Calculated properties

- WCl6 (R-3): r2SCAN0 calculated lowest direct bandgap 3.75 eV
- monoclinic Eu2O6S (C2/c, monoclinic): HSEsol calculated lowest direct bandgap 3.06 eV
- ScSI (Pmmn), on the r2SCAN+rVV10 structure: PBE0 calculated lowest direct bandgap 3.43 eV
- monoclinic LaCsP4O12 (P2_1, monoclinic): revTPSS calculated lowest direct bandgap 5.57 eV